Calculated properties

crystal & space group & theory & formation energy from the elements [eV atom⁻¹] \\
\hline
Ba2Ag5Al5 & Amm2 & DFT (r2SCAN) & -0.31 \\
Ni2Sr2AsP & No. 187 & DFT (r2SCAN) & -0.91 \\